Relaxed structures from a DFT study of these cases:
- tricarbonyl(trimethylenemethane)ruthenium adsorbed on a full inhibitor layer of (dimethylamino)trimethylsilane (bound by SiMe3(NMe2) → SiC3H9* + C2H6N*; 1.2 per nm²) on W(110), with half a layer of O in threefold hollows (2×1)
- tricarbonyl(trimethylenemethane)ruthenium adsorbed on a full inhibitor layer of (dimethylamino)trimethylsilane (bound by SiMe3(NMe2) → SiC3H9* + C2H6N*; 1.2 per nm²), less one molecule per cell, on W(110), with half a layer of O in threefold hollows (2×1)
- the reaction Ru(tmm)(CO)3 → Ru(tmm)(CO)2* + CO* (Ru(tmm)(CO)3 = tricarbonyl(trimethylenemethane)ruthenium) at a full inhibitor layer of (dimethylamino)trimethylsilane (bound by SiMe3(NMe2) → SiC3H9* + C2H6N*; 1.2 per nm²), less one molecule per cell, on W(110), with half a layer of O in threefold hollows (2×1)

They can include metastable forms and reference structures, such as a clean host or a free molecule. Learned potentials proposed many of the starting structures, and made any amorphous part.

A slab (C17H36N2O15RuSi2W96), relaxed in r2SCAN+rVV10 with the first 48 atoms held:
169
Lattice="13.7798 0 0 -3.9889 12.308 0 0 0 27.5" pbc="T T F"
W 4.714 0.513 6
W 11.604 0.513 6
W 0.363 1.538 6
W 7.253 1.538 6
W 2.901 2.564 6
W 9.791 2.564 6
W 5.439 3.59 6
W 12.329 3.59 6
W 1.088 4.615 6
W 7.978 4.615 6
W 3.626 5.641 6
W 10.516 5.641 6
W -0.725 6.667 6
W 6.165 6.667 6
W 1.813 7.692 6
W 8.703 7.692 6
W -2.538 8.718 6
W 4.351 8.718 6
W 0 9.744 6
W 6.89 9.744 6
W 2.538 10.77 6
W 9.428 10.77 6
W -1.813 11.795 6
W 5.077 11.795 6
W 0 0 8.235
W 6.89 0 8.235
W 2.538 1.026 8.235
W 9.428 1.026 8.235
W 5.077 2.051 8.235
W 11.967 2.051 8.235
W 0.725 3.077 8.235
W 7.615 3.077 8.235
W 3.264 4.103 8.235
W 10.154 4.103 8.235
W -1.088 5.128 8.235
W 5.802 5.128 8.235
W 1.45 6.154 8.235
W 8.34 6.154 8.235
W 3.989 7.18 8.235
W 10.879 7.18 8.235
W -0.363 8.205 8.235
W 6.527 8.205 8.235
W 2.176 9.231 8.235
W 9.066 9.231 8.235
W -2.176 10.257 8.235
W 4.714 10.257 8.235
W 0.363 11.282 8.235
W 7.253 11.282 8.235
W 7.956 4.619 10.449
W -0.741 6.668 10.445
W 4.69 0.525 10.465
W 11.589 0.513 10.45
W 0.366 1.541 10.494
W 7.231 1.554 10.503
W 2.905 2.566 10.49
W 9.771 2.567 10.455
W 5.433 3.598 10.506
W 12.322 3.59 10.491
W 1.077 4.62 10.454
W 10.504 5.641 10.486
W 3.617 5.657 10.494
W 6.146 6.68 10.452
W 1.807 7.701 10.497
W 8.687 7.686 10.488
W -2.566 8.715 10.469
W 4.335 8.726 10.456
W 6.885 9.745 10.497
W -0.026 9.752 10.488
W 2.525 10.784 10.462
W 9.426 10.759 10.481
W -1.825 11.792 10.501
W 5.068 11.803 10.496
W 6.742 0.061 12.626
W 13.663 0.077 12.633
W 3.132 4.187 12.639
W 1.311 6.195 12.649
W 8.219 6.208 12.642
W -0.467 8.23 12.641
W 9.456 1.016 12.699
W 11.834 2.098 12.652
W 0.752 3.057 12.702
W 7.622 3.059 12.7
W 10.025 4.146 12.651
W -1.042 5.104 12.701
W 5.833 5.099 12.698
W 10.894 7.129 12.682
W 4.026 7.179 12.711
W 6.414 8.268 12.655
W 2.203 9.184 12.689
W 4.589 10.291 12.67
W 0.387 11.231 12.676
W 7.263 11.268 12.693
W 2.599 1.018 12.785
W 5.008 2.049 12.797
W 9.111 9.212 12.797
W -2.284 10.257 12.759
O 0.574 9.536 13.843
O 0.911 1.385 13.865
O -0.912 3.381 13.851
O 6.051 3.466 13.919
O 11.089 5.416 13.851
O 4.213 5.478 13.855
O 9.259 7.404 13.878
O 7.405 9.575 13.878
O -1.206 11.536 13.896
O 5.616 11.592 13.858
O 7.962 1.367 14.131
O 2.452 7.487 14.114
N 10.301 9.932 14.531
N 3.805 1.695 14.552
H 2.639 3.483 14.731
H 9.129 11.72 14.73
H -2.418 8.15 15.056
H 0.846 12.212 15.102
C 3.273 2.806 15.335
C 9.776 11.045 15.324
C -2.886 9.016 15.524
C 4.305 0.74 15.558
H 3.144 11.458 15.629
H 10.541 2.357 15.747
H 10.646 0.588 15.803
Si 8.268 1.333 15.819
H 4.084 3.397 15.773
Si 2.599 7.532 15.823
H 4.641 8.95 15.819
H -3.194 11.643 15.753
H -1.182 5.993 15.928
H 5.066 7.234 15.883
H 10.467 4.78 16.025
H 1.29 5.421 15.985
H 3.474 0.341 16.149
H 2.604 2.445 16.125
H 7.843 3.739 16.11
H -2.112 9.546 16.092
H 9.122 10.674 16.122
H 5.001 1.252 16.229
C 10.091 1.455 16.167
C 4.355 7.983 16.239
H 0.404 8.631 16.222
H 10.124 8.652 16.212
H 1.702 9.814 16.22
H 3.013 5.166 16.304
H 6.365 2.847 16.418
C 3.606 12.017 16.448
C 2.176 5.843 16.466
C 1.437 8.801 16.523
O -0.312 2.326 16.637
C 7.444 2.826 16.56
H 4.418 11.398 16.837
C -1.32 6.269 16.968
C 10.376 5.062 17.066
C -0.822 3.153 17.241
H 2.862 12.144 17.237
H 10.216 1.506 17.255
H 4.453 8.051 17.328
H -0.639 7.009 17.369
H 1.98 5.893 17.541
C 11.153 6.162 17.539
H 7.658 2.852 17.633
H 9.429 4.853 17.55
H 1.498 8.746 17.615
Ru 12.157 4.517 18.33
C 11.091 6.39 18.95
C -0.08 4.79 19.418
H -2.038 7.137 19.388
C 11.227 3.31 19.478
H 10.155 6.213 19.466
O 10.617 2.6 20.139
O 0.843 5.004 20.063

A slab (C17H36N2O15RuSi2W96), relaxed in r2SCAN+rVV10 with the first 48 atoms held:
169
Lattice="13.7798 0 0 -3.9889 12.308 0 0 0 27.5" pbc="T T F"
W 4.714 0.513 6
W 11.604 0.513 6
W 0.363 1.538 6
W 7.253 1.538 6
W 2.901 2.564 6
W 9.791 2.564 6
W 5.439 3.59 6
W 12.329 3.59 6
W 1.088 4.615 6
W 7.978 4.615 6
W 3.626 5.641 6
W 10.516 5.641 6
W -0.725 6.667 6
W 6.165 6.667 6
W 1.813 7.692 6
W 8.703 7.692 6
W -2.538 8.718 6
W 4.351 8.718 6
W 0 9.744 6
W 6.89 9.744 6
W 2.538 10.77 6
W 9.428 10.77 6
W -1.813 11.795 6
W 5.077 11.795 6
W 0 0 8.235
W 6.89 0 8.235
W 2.538 1.026 8.235
W 9.428 1.026 8.235
W 5.077 2.051 8.235
W 11.967 2.051 8.235
W 0.725 3.077 8.235
W 7.615 3.077 8.235
W 3.264 4.103 8.235
W 10.154 4.103 8.235
W -1.088 5.128 8.235
W 5.802 5.128 8.235
W 1.45 6.154 8.235
W 8.34 6.154 8.235
W 3.989 7.18 8.235
W 10.879 7.18 8.235
W -0.363 8.205 8.235
W 6.527 8.205 8.235
W 2.176 9.231 8.235
W 9.066 9.231 8.235
W -2.176 10.257 8.235
W 4.714 10.257 8.235
W 0.363 11.282 8.235
W 7.253 11.282 8.235
W 11.589 0.514 10.449
W 7.956 4.619 10.449
W -0.741 6.668 10.445
W 4.69 0.525 10.466
W 0.365 1.541 10.493
W 7.231 1.554 10.505
W 2.905 2.565 10.49
W 9.771 2.567 10.455
W 5.434 3.597 10.507
W 12.322 3.591 10.49
W 1.076 4.62 10.453
W 10.504 5.641 10.486
W 3.617 5.656 10.492
W 6.147 6.679 10.452
W 1.807 7.701 10.498
W 8.687 7.686 10.487
W -2.565 8.715 10.469
W 4.335 8.727 10.456
W 6.886 9.745 10.496
W -0.025 9.752 10.488
W 2.525 10.785 10.464
W 9.426 10.759 10.48
W -1.825 11.792 10.5
W 5.067 11.803 10.496
W 6.743 0.061 12.633
W 13.662 0.078 12.632
W 3.13 4.186 12.637
W 1.312 6.195 12.649
W 8.218 6.209 12.641
W -0.467 8.23 12.641
W 9.455 1.016 12.7
W 11.832 2.099 12.65
W 0.749 3.057 12.7
W 7.622 3.057 12.7
W 10.025 4.146 12.651
W -1.042 5.105 12.7
W 5.833 5.098 12.697
W 10.894 7.129 12.681
W 4.027 7.179 12.708
W 6.415 8.269 12.655
W 2.204 9.184 12.691
W 4.589 10.292 12.669
W 0.388 11.231 12.678
W 7.265 11.269 12.69
W 2.596 1.018 12.783
W 5.008 2.049 12.797
W 9.112 9.213 12.796
W -2.283 10.259 12.757
O 0.572 9.533 13.845
O 0.909 1.386 13.865
O -0.914 3.381 13.85
O 6.05 3.465 13.918
O 11.089 5.416 13.851
O 4.213 5.479 13.852
O 9.259 7.406 13.878
O 7.407 9.575 13.876
O -1.205 11.538 13.896
O 5.622 11.594 13.855
O 7.968 1.368 14.144
O 2.457 7.484 14.112
N 3.791 1.711 14.547
N 10.3 9.937 14.528
H 2.621 3.5 14.712
H 9.123 11.723 14.724
H -2.42 8.156 15.054
H 0.813 12.226 15.114
C 3.263 2.831 15.319
C 9.774 11.051 15.319
C -2.885 9.025 15.521
C 4.28 0.762 15.564
H 10.574 2.427 15.703
H 4.076 3.428 15.745
H -3.197 11.654 15.744
H 10.691 0.661 15.778
Si 8.306 1.386 15.825
Si 2.626 7.519 15.82
H 4.742 8.833 15.817
H -1.18 6.053 15.931
H 5.075 7.097 15.877
H 10.46 4.858 16.028
H 1.24 5.455 15.97
C 10.135 1.528 16.14
H 2.597 2.48 16.117
H 7.846 3.792 16.08
H -2.107 9.554 16.085
H 9.123 10.681 16.119
H 4.217 11.255 16.073
H 3.443 0.375 16.155
H 4.976 1.276 16.234
C 4.403 7.881 16.233
H 10.127 8.665 16.214
H 1.846 9.84 16.157
H 2.945 5.145 16.332
H 0.491 8.725 16.25
H 6.39 2.877 16.428
H 2.629 11.954 16.412
C 2.128 5.853 16.468
C 1.54 8.856 16.514
C 3.701 12.095 16.542
C 7.472 2.879 16.552
O -0.3 2.419 16.67
C -1.32 6.341 16.967
C 10.366 5.152 17.066
H 10.277 1.592 17.225
C -0.826 3.24 17.268
H 4.503 7.941 17.322
H -0.635 7.083 17.36
H 9.416 4.956 17.547
H 1.91 5.918 17.537
C 11.149 6.25 17.533
H 7.702 2.928 17.621
H 1.635 8.844 17.605
H 3.914 12.069 17.615
Ru 12.139 4.606 18.344
C 11.082 6.493 18.94
C -0.109 4.879 19.447
H -2.043 7.239 19.374
C 11.186 3.41 19.487
H 10.143 6.329 19.454
O 10.566 2.707 20.145
O 0.805 5.093 20.104

A slab (C17H36N2O15RuSi2W96), relaxed in r2SCAN+rVV10 with the first 48 atoms held:
169
Lattice="13.7798 0 0 -3.9889 12.308 0 0 0 27.5" pbc="T T F"
W 4.714 0.513 6
W 11.604 0.513 6
W 0.363 1.538 6
W 7.253 1.538 6
W 2.901 2.564 6
W 9.791 2.564 6
W 5.439 3.59 6
W 12.329 3.59 6
W 1.088 4.615 6
W 7.978 4.615 6
W 3.626 5.641 6
W 10.516 5.641 6
W -0.725 6.667 6
W 6.165 6.667 6
W 1.813 7.692 6
W 8.703 7.692 6
W -2.538 8.718 6
W 4.351 8.718 6
W 0 9.744 6
W 6.89 9.744 6
W 2.538 10.77 6
W 9.428 10.77 6
W -1.813 11.795 6
W 5.077 11.795 6
W 0 0 8.235
W 6.89 0 8.235
W 2.538 1.026 8.235
W 9.428 1.026 8.235
W 5.077 2.051 8.235
W 11.967 2.051 8.235
W 0.725 3.077 8.235
W 7.615 3.077 8.235
W 3.264 4.103 8.235
W 10.154 4.103 8.235
W -1.088 5.128 8.235
W 5.802 5.128 8.235
W 1.45 6.154 8.235
W 8.34 6.154 8.235
W 3.989 7.18 8.235
W 10.879 7.18 8.235
W -0.363 8.205 8.235
W 6.527 8.205 8.235
W 2.176 9.231 8.235
W 9.066 9.231 8.235
W -2.176 10.257 8.235
W 4.714 10.257 8.235
W 0.363 11.282 8.235
W 7.253 11.282 8.235
W 4.689 0.522 10.45
W 11.584 0.532 10.439
W 9.768 2.581 10.448
W 1.065 4.615 10.439
W 0.366 1.544 10.484
W 7.232 1.554 10.5
W 2.9 2.553 10.469
W 5.441 3.589 10.494
W 12.313 3.588 10.48
W 7.96 4.628 10.468
W 3.623 5.638 10.454
W 10.488 5.649 10.492
W -0.737 6.669 10.452
W 6.15 6.682 10.502
W 1.814 7.692 10.486
W 8.673 7.705 10.502
W -2.553 8.716 10.463
W 4.352 8.714 10.5
W -0.017 9.75 10.493
W 6.883 9.765 10.503
W 2.532 10.77 10.479
W 9.429 10.779 10.469
W -1.82 11.784 10.494
W 5.074 11.816 10.486
W 6.75 0.103 12.598
W 13.658 0.089 12.623
W 11.841 2.119 12.633
W 3.111 4.179 12.59
W 1.379 6.139 12.583
W 10.879 7.15 12.648
W 9.458 1.019 12.706
W 0.736 3.04 12.673
W 7.633 3.054 12.696
W 10.039 4.152 12.66
W 5.805 5.039 12.665
W -1.091 5.091 12.697
W -0.447 8.223 12.688
W 2.183 9.225 12.686
W -2.248 10.246 12.736
W 4.61 10.319 12.69
W 0.383 11.249 12.666
W 7.257 11.275 12.655
W 2.597 1 12.771
W 4.997 2.039 12.781
W 8.22 6.171 12.757
W 3.955 7.191 12.828
W 6.416 8.239 12.817
W 9.123 9.249 12.768
O 4.183 5.342 13.824
O 0.922 1.388 13.859
O -0.878 3.378 13.871
O 6.04 3.423 13.901
O 11.065 5.441 13.852
O 9.368 7.507 13.872
O 0.587 9.557 13.874
O 7.528 9.687 13.887
O -1.204 11.532 13.893
O 5.684 11.654 13.868
O 7.954 1.378 14.152
O 0.005 6.513 14.16
C 3.922 8.651 14.296
N 3.794 1.671 14.517
O 3.361 9.84 14.451
N 10.307 10.023 14.49
C 6.803 6.949 14.552
H 9.078 11.785 14.646
H 2.59 3.416 14.688
O 7.546 6.002 14.857
H -2.369 8.302 15.064
H 0.923 12.237 15.068
C 9.783 11.16 15.239
C 3.2 2.741 15.308
C 4.351 0.748 15.52
C -2.88 9.149 15.515
Ru 5.326 7.821 15.593
H -3.191 11.799 15.611
H 10.608 2.352 15.68
H 10.594 0.585 15.838
Si 8.267 1.51 15.842
H 3.963 3.333 15.812
H 2.229 5.24 15.846
Si 0.065 6.427 15.869
H 2.502 2.329 16.046
H 8.065 3.98 16.009
H 0.862 4.113 15.985
H 6.97 10.133 15.973
H 5.211 10.665 15.96
H 3.136 11.594 16.045
H 3.551 0.321 16.134
H 1.68 8.265 16.107
H -2.147 9.719 16.096
H 9.166 10.816 16.079
H 5.032 1.309 16.165
C 10.105 1.506 16.157
C 4.786 6.13 16.224
H 10.121 8.769 16.185
C 5.945 9.927 16.239
H 6.516 3.221 16.342
H 11.948 4.924 16.267
C 1.254 5.081 16.306
H 11.346 6.573 16.272
H 0.046 8.899 16.271
C 7.592 3.115 16.478
C 0.688 8.053 16.514
C -1.592 5.948 16.562
C 7.453 0.076 16.723
O 4.575 5.203 16.873
H 7.651 8.139 17.149
H 10.246 1.609 17.239
H 3.531 9.366 17.194
H 6.586 0.411 17.296
C 5.668 9.011 17.282
H 1.402 5.044 17.389
C 6.615 7.943 17.398
C 4.299 8.642 17.439
H 4.169 11.94 17.429
H 7.809 3.157 17.551
H 0.779 7.983 17.603
H -1.506 5.974 17.654
H 6.437 7.148 18.111
H 4.032 7.877 18.158

A slab (C17H36N2O15RuSi2W96), relaxed in r2SCAN+rVV10 with the first 48 atoms held:
169
Lattice="13.7798 0 0 -3.9889 12.308 0 0 0 27.5" pbc="T T F"
W 4.714 0.513 6
W 11.604 0.513 6
W 0.363 1.538 6
W 7.253 1.538 6
W 2.901 2.564 6
W 9.791 2.564 6
W 5.439 3.59 6
W 12.329 3.59 6
W 1.088 4.615 6
W 7.978 4.615 6
W 3.626 5.641 6
W 10.516 5.641 6
W -0.725 6.667 6
W 6.165 6.667 6
W 1.813 7.692 6
W 8.703 7.692 6
W -2.538 8.718 6
W 4.351 8.718 6
W 0 9.744 6
W 6.89 9.744 6
W 2.538 10.77 6
W 9.428 10.77 6
W -1.813 11.795 6
W 5.077 11.795 6
W 0 0 8.235
W 6.89 0 8.235
W 2.538 1.026 8.235
W 9.428 1.026 8.235
W 5.077 2.051 8.235
W 11.967 2.051 8.235
W 0.725 3.077 8.235
W 7.615 3.077 8.235
W 3.264 4.103 8.235
W 10.154 4.103 8.235
W -1.088 5.128 8.235
W 5.802 5.128 8.235
W 1.45 6.154 8.235
W 8.34 6.154 8.235
W 3.989 7.18 8.235
W 10.879 7.18 8.235
W -0.363 8.205 8.235
W 6.527 8.205 8.235
W 2.176 9.231 8.235
W 9.066 9.231 8.235
W -2.176 10.257 8.235
W 4.714 10.257 8.235
W 0.363 11.282 8.235
W 7.253 11.282 8.235
W 4.684 0.514 10.445
W 11.587 0.534 10.436
W 9.77 2.581 10.445
W 1.068 4.618 10.441
W 0.369 1.545 10.484
W 7.231 1.549 10.498
W 2.902 2.554 10.47
W 5.436 3.582 10.486
W 12.317 3.589 10.48
W 7.953 4.621 10.462
W 3.632 5.64 10.469
W 10.488 5.649 10.49
W -0.743 6.669 10.454
W 6.144 6.679 10.505
W 1.816 7.688 10.483
W 8.669 7.702 10.51
W -2.558 8.713 10.466
W 4.349 8.715 10.511
W -0.023 9.748 10.49
W 6.886 9.779 10.481
W 2.531 10.769 10.481
W 9.432 10.775 10.471
W -1.82 11.782 10.496
W 5.072 11.812 10.493
W 6.739 0.102 12.595
W 13.664 0.097 12.623
W 11.846 2.118 12.631
W 3.135 4.205 12.597
W 1.384 6.143 12.578
W 7.259 11.285 12.648
W 9.462 1.024 12.701
W 7.628 3.043 12.682
W 0.744 3.051 12.673
W 10.039 4.153 12.657
W -1.093 5.089 12.695
W 5.824 5.072 12.72
W 8.251 6.144 12.723
W 10.855 7.145 12.662
W -0.46 8.221 12.684
W 2.157 9.214 12.685
W -2.251 10.236 12.749
W 4.609 10.313 12.727
W 0.372 11.255 12.664
W 2.593 1.006 12.767
W 5.001 2.045 12.765
W 6.435 8.314 12.772
W 9.127 9.24 12.772
W 3.955 7.238 12.888
O 0.921 1.396 13.859
O -0.873 3.382 13.868
O 6.04 3.373 13.896
O 4.174 5.355 13.862
O 11.071 5.439 13.858
O 9.313 7.45 13.9
O 0.566 9.556 13.871
O 7.539 9.692 13.882
O -1.212 11.538 13.894
O 5.686 11.665 13.866
O 7.965 1.394 14.15
O -0.002 6.527 14.152
C 6.496 6.985 14.346
C 3.746 8.715 14.342
N 3.788 1.69 14.505
O 7.035 5.816 14.505
O 3.25 9.932 14.455
N 10.304 10.004 14.5
H 2.577 3.427 14.685
H 9.087 11.773 14.659
H -2.385 8.274 15.067
H 0.926 12.261 15.053
C 3.206 2.763 15.299
C 9.777 11.137 15.256
C 4.361 0.776 15.506
C -2.89 9.123 15.522
Ru 5.199 7.905 15.577
H -3.196 11.766 15.643
H 10.662 2.348 15.658
H 10.597 0.583 15.829
Si 8.296 1.578 15.833
H 3.978 3.368 15.777
H 2.204 5.218 15.836
H 6.854 10.235 15.845
H 8.189 4.057 15.915
Si 0.052 6.431 15.862
H 0.821 4.108 15.961
H 5.094 10.749 15.979
H 3.569 0.354 16.136
H 5.05 1.344 16.136
C 10.135 1.52 16.141
H 2.529 2.357 16.059
H -2.151 9.684 16.105
H 9.15 10.788 16.086
H 3.086 11.712 16.13
H 1.694 8.238 16.152
H 10.11 8.746 16.192
C 5.854 10.015 16.184
H 6.617 3.373 16.3
H 11.935 4.93 16.265
C 1.225 5.068 16.29
C 4.686 6.229 16.261
H 11.331 6.578 16.28
H 0.067 8.904 16.258
C 7.69 3.229 16.423
C 0.684 8.047 16.524
C -1.605 5.953 16.56
C 7.444 0.205 16.774
O 4.487 5.306 16.92
H 7.636 8.236 16.941
H 10.281 1.625 17.223
C 5.666 9.093 17.243
H 6.601 0.591 17.349
C 6.626 8.029 17.276
H 3.534 9.461 17.337
H 1.368 5.023 17.374
H 7.93 3.298 17.49
C 4.317 8.735 17.519
H 4.156 12.068 17.484
H 0.737 7.977 17.615
H -1.509 5.977 17.651
H 6.515 7.23 17.999
H 4.105 7.962 18.248

A slab (C12H21NO15RuSiW96), relaxed in r2SCAN+rVV10 with the first 48 atoms held:
147
Lattice="13.7798 0 0 -3.9889 12.308 0 0 0 27.5" pbc="T T F"
W 4.714 0.513 6
W 11.604 0.513 6
W 0.363 1.538 6
W 7.253 1.538 6
W 2.901 2.564 6
W 9.791 2.564 6
W 5.439 3.59 6
W 12.329 3.59 6
W 1.088 4.615 6
W 7.978 4.615 6
W 3.626 5.641 6
W 10.516 5.641 6
W -0.725 6.667 6
W 6.165 6.667 6
W 1.813 7.692 6
W 8.703 7.692 6
W -2.538 8.718 6
W 4.351 8.718 6
W 0 9.744 6
W 6.89 9.744 6
W 2.538 10.77 6
W 9.428 10.77 6
W -1.813 11.795 6
W 5.077 11.795 6
W 0 0 8.235
W 6.89 0 8.235
W 2.538 1.026 8.235
W 9.428 1.026 8.235
W 5.077 2.051 8.235
W 11.967 2.051 8.235
W 0.725 3.077 8.235
W 7.615 3.077 8.235
W 3.264 4.103 8.235
W 10.154 4.103 8.235
W -1.088 5.128 8.235
W 5.802 5.128 8.235
W 1.45 6.154 8.235
W 8.34 6.154 8.235
W 3.989 7.18 8.235
W 10.879 7.18 8.235
W -0.363 8.205 8.235
W 6.527 8.205 8.235
W 2.176 9.231 8.235
W 9.066 9.231 8.235
W -2.176 10.257 8.235
W 4.714 10.257 8.235
W 0.363 11.282 8.235
W 7.253 11.282 8.235
W 4.698 0.52 10.453
W 11.586 0.511 10.451
W 0.352 1.548 10.488
W 7.241 1.545 10.495
W 2.886 2.575 10.456
W 9.776 2.564 10.457
W 5.426 3.594 10.496
W 12.319 3.593 10.497
W 1.074 4.622 10.457
W 7.958 4.612 10.451
W 10.506 5.641 10.49
W 3.613 5.654 10.5
W -0.743 6.671 10.451
W 6.145 6.674 10.456
W 1.805 7.7 10.502
W 8.687 7.687 10.493
W -2.562 8.722 10.478
W 4.333 8.724 10.464
W 6.886 9.742 10.502
W -0.027 9.757 10.5
W 2.522 10.777 10.458
W 9.426 10.761 10.484
W -1.82 11.804 10.507
W 5.064 11.799 10.503
W 13.646 0.07 12.628
W 1.31 6.195 12.65
W 8.221 6.2 12.641
W -0.467 8.237 12.645
W 6.766 0.049 12.656
W 2.572 0.999 12.693
W 9.461 1.009 12.709
W 4.961 2.098 12.66
W 11.858 2.093 12.661
W 0.769 3.059 12.71
W 7.647 3.057 12.703
W 10.036 4.143 12.658
W 3.155 4.154 12.653
W -1.038 5.106 12.71
W 5.831 5.118 12.699
W 10.897 7.131 12.688
W 4.013 7.175 12.72
W 6.41 8.264 12.664
W 2.189 9.214 12.698
W 4.585 10.294 12.676
W 0.379 11.263 12.699
W 7.266 11.26 12.701
W 9.121 9.218 12.808
W -2.281 10.26 12.792
O 0.941 1.364 13.846
O 6.003 3.412 13.848
O 7.808 1.338 13.853
O -0.899 3.381 13.855
O 4.195 5.449 13.855
O 11.085 5.423 13.85
O 9.251 7.404 13.874
O 0.564 9.557 13.86
O 7.406 9.559 13.884
O -1.214 11.644 13.91
O 5.62 11.6 13.86
O 2.414 7.447 14.104
N 10.321 9.913 14.555
H 9.167 11.711 14.758
H -2.42 8.114 15.073
C 9.787 11.018 15.356
C -2.879 8.983 15.546
H 3.087 1.069 15.648
H 0.623 11.44 15.642
Si 2.438 7.4 15.831
H -3.186 11.595 15.817
H 1.849 4.994 15.896
H 3.837 9.442 15.947
C 5.236 1.184 15.991
H -0.019 7.572 16.035
H 4.84 7.99 15.993
C 3.89 1.667 16.062
H 3.717 2.735 16.127
H -2.102 9.501 16.119
H 9.114 10.638 16.132
H 2.391 11.65 16.123
C 1.393 12.07 16.07
H 3.577 5.227 16.198
H 10.124 8.629 16.23
C 3.9 8.424 16.343
H 0.725 9.157 16.274
C 2.585 5.634 16.392
C 0.839 8.092 16.471
C 6.195 1.935 16.736
H 7.21 1.562 16.793
H 6.076 3.01 16.794
H 3.945 8.49 17.434
H 2.389 5.591 17.467
H 0.805 7.931 17.553
Ru 4.711 0.771 17.96
C -0.754 11.912 18.301
O -1.64 11.198 18.432
C 4.19 2.201 19.118
C 1.977 12.249 19.138
O 3.876 3.092 19.764
O 2.754 11.739 19.805

A slab (C12H21NO15RuSiW96), relaxed in r2SCAN+rVV10 with the first 48 atoms held:
147
Lattice="13.7798 0 0 -3.9889 12.308 0 0 0 27.5" pbc="T T F"
W 4.714 0.513 6
W 11.604 0.513 6
W 0.363 1.538 6
W 7.253 1.538 6
W 2.901 2.564 6
W 9.791 2.564 6
W 5.439 3.59 6
W 12.329 3.59 6
W 1.088 4.615 6
W 7.978 4.615 6
W 3.626 5.641 6
W 10.516 5.641 6
W -0.725 6.667 6
W 6.165 6.667 6
W 1.813 7.692 6
W 8.703 7.692 6
W -2.538 8.718 6
W 4.351 8.718 6
W 0 9.744 6
W 6.89 9.744 6
W 2.538 10.77 6
W 9.428 10.77 6
W -1.813 11.795 6
W 5.077 11.795 6
W 0 0 8.235
W 6.89 0 8.235
W 2.538 1.026 8.235
W 9.428 1.026 8.235
W 5.077 2.051 8.235
W 11.967 2.051 8.235
W 0.725 3.077 8.235
W 7.615 3.077 8.235
W 3.264 4.103 8.235
W 10.154 4.103 8.235
W -1.088 5.128 8.235
W 5.802 5.128 8.235
W 1.45 6.154 8.235
W 8.34 6.154 8.235
W 3.989 7.18 8.235
W 10.879 7.18 8.235
W -0.363 8.205 8.235
W 6.527 8.205 8.235
W 2.176 9.231 8.235
W 9.066 9.231 8.235
W -2.176 10.257 8.235
W 4.714 10.257 8.235
W 0.363 11.282 8.235
W 7.253 11.282 8.235
W 4.698 0.52 10.453
W 11.586 0.51 10.451
W 0.352 1.548 10.488
W 7.242 1.546 10.495
W 2.885 2.575 10.456
W 9.777 2.564 10.457
W 5.426 3.595 10.495
W 12.319 3.593 10.497
W 1.075 4.621 10.457
W 7.958 4.612 10.451
W 10.505 5.641 10.49
W 3.613 5.654 10.5
W -0.743 6.67 10.451
W 6.145 6.673 10.457
W 1.805 7.7 10.502
W 8.687 7.688 10.493
W -2.562 8.722 10.478
W 4.334 8.724 10.464
W 6.886 9.742 10.502
W -0.028 9.757 10.5
W 2.522 10.777 10.458
W 9.426 10.761 10.484
W -1.82 11.804 10.508
W 5.064 11.798 10.502
W 13.645 0.07 12.628
W 1.31 6.195 12.649
W 8.221 6.2 12.641
W -0.467 8.238 12.645
W 6.766 0.05 12.656
W 2.572 0.999 12.696
W 9.461 1.009 12.708
W 4.961 2.099 12.656
W 11.858 2.093 12.661
W 0.769 3.059 12.711
W 7.646 3.058 12.703
W 10.036 4.145 12.658
W 3.155 4.154 12.655
W -1.038 5.106 12.711
W 5.831 5.118 12.699
W 10.897 7.132 12.689
W 4.013 7.176 12.722
W 6.41 8.264 12.666
W 2.189 9.215 12.696
W 4.585 10.296 12.676
W 0.378 11.265 12.697
W 7.266 11.261 12.701
W 9.12 9.219 12.807
W -2.28 10.26 12.793
O 0.94 1.365 13.848
O 6.001 3.411 13.848
O 7.81 1.341 13.853
O -0.901 3.381 13.856
O 4.193 5.448 13.854
O 11.084 5.424 13.852
O 9.25 7.405 13.874
O 0.568 9.559 13.861
O 7.405 9.56 13.884
O -1.212 11.645 13.912
O 5.619 11.601 13.861
O 2.411 7.445 14.104
N 10.319 9.915 14.554
H 9.157 11.708 14.755
H -2.414 8.122 15.075
C 9.786 11.022 15.353
C -2.889 8.982 15.548
H 0.805 11.431 15.561
H 3.109 0.924 15.772
Si 2.396 7.424 15.832
H -3.186 11.608 15.803
H 2.045 4.978 15.939
H 3.556 9.605 15.934
H 2.578 11.787 15.937
C 5.252 1.207 16.009
H -0.071 7.34 15.957
H 4.716 8.278 16.042
C 1.543 12.109 15.974
H -2.128 9.501 16.139
H 9.121 10.644 16.136
C 3.878 1.557 16.197
H 10.104 8.614 16.214
H 0.499 8.996 16.208
H 3.622 2.6 16.346
H 3.74 5.373 16.25
C 2.714 5.693 16.428
C 0.714 7.948 16.418
C 3.723 8.611 16.358
H 7.238 1.708 16.708
C 6.193 1.989 16.745
H 5.984 3.041 16.893
H 3.731 8.709 17.447
H 2.51 5.655 17.502
H 0.657 7.79 17.499
Ru 4.905 0.611 17.971
C -0.428 11.604 18.318
O -1.243 10.811 18.459
C 2.321 12.114 18.987
C 4.356 1.897 19.277
O 3.185 11.623 19.554
O 4.027 2.698 20.023
